Simulation summary

Q: What does r2SCAN on HSE06 geometries give for Al on Si's site next to Pt on Si's site in diamond cubic Si (space group Fd-3m) (charge 0, spin 1/2, about C1 symmetry, nucleus: Si with 3 Si at 2.34 to 2.36 Å and 1 Al at 2.43 Å, 6.07 Å from the atom with the most spin) (remark: the isotropic part lacks core polarization)?
A: The ²⁹Si isotropic hyperfine coupling constant is -32.2 MHz and the axial spin-dipolar term b of the ²⁹Si A-tensor (A∥ = a_iso + 2b) is -6.30 MHz.